Computed values

The Cl_{Se} defect (site 1 of 8) in a sheet of Hf3Ti2Se8Te2 (1 in 16) was studied in optPBE-vdW, where its calculated highest occupied to lowest unoccupied eigenvalue gap equals 0.000 eV.
Ru substituting for Sb (3-fold site) in Sb2AsS2 (C2/m) (1 in 12) was studied in HISS, where its calculated highest occupied to lowest unoccupied eigenvalue gap equals 0.773 eV, its net magnetic moment of the simulation cell (spin only) equals 1 μB and its highest spin magnetic moment among all atomic sites equals 0.831 μB.
InAlAsSb (P3m1) was studied in DFT-r2SCAN, where its calculated highest occupied to lowest unoccupied eigenvalue gap equals 0.048 eV.
Within PBEsol+U, the Pb_{Sc} defect in zircon scandium vanadate (25% Pb) is found to have a calculated highest occupied to lowest unoccupied eigenvalue gap of 0.000 eV.
The Ag_{Mo} defect in scheelite-type strontium molybdate (I4_1/a) (1 in 4) was studied in HSE12, where its calculated highest occupied to lowest unoccupied eigenvalue gap equals 2.109 eV, its net magnetic moment of the simulation cell (spin only) equals 3 μB and its highest spin magnetic moment among all atomic sites equals 0.737 μB.
The Pd_{Ti} defect in titanium(IV) sulfide (I4_1/amd) (1 in 8) was studied in DFT-HSE06, where its calculated highest occupied to lowest unoccupied eigenvalue gap equals 0.191 eV.
Within DFT-HSE06, the Ag_{Zn} defect in ordered Hg0.8Zn0.2Se (I-4m2) (1 in 5) is found to have a calculated highest occupied to lowest unoccupied eigenvalue gap of 0.000 eV.
Within CAM-B3LYP, a neutral Ne interstitial in CaInVF6 (P312) (27-atom cell) is found to have a calculated highest occupied to lowest unoccupied eigenvalue gap of 6.647 eV, a net magnetic moment of the simulation cell (spin only) of 6 μB and a highest spin magnetic moment among all atomic sites of 1.632 μB.
ordered Sn0.25Ge0.75 (C2/m) was studied in WC, where its calculated highest occupied to lowest unoccupied eigenvalue gap equals 0.000 eV.
The Bi_{Pb} defect in NaHgPbSb (F-43m) (12.5% Bi) was studied in r²SCAN+rVV10, where its calculated highest occupied to lowest unoccupied eigenvalue gap equals 0.000 eV.
Within DFT-HSE06, a neutral Al vacancy in TaFe2Al (P4/mmm) (32-atom cell) is found to have a calculated highest occupied to lowest unoccupied eigenvalue gap of 0.000 eV.
A neutral Sn vacancy (site 3 of 3) in Sn3Ge2Si7 (P3m1) (48-atom cell) was studied in MS1, where its calculated highest occupied to lowest unoccupied eigenvalue gap equals 0.000 eV.